| compound | system | theory | remark | ground-state Bader charge of C [e] | max–min spread in initial-state C 1s chemical shifts among like atoms [eV] |
|---|---|---|---|---|---|
| pristine Mo(110) | C atom (bonded to H, 2 C and Hf; one of 10 alike) of intact adsorbed HfCp2Cl2, adsorbate coverage of 0.89 per nm² | r2SCAN on r2SCAN+rVV10 geometries | at best metastable, as a reacted form is lower | -0.16 | 0.14 |